| compound | space group | system | method | surface energy [J/m2] |
|---|---|---|---|---|
| NiCoSi<sub>4</sub> (100) | Pmmn | slab thickness = 3.8 Å | r²SCAN | 1.67 |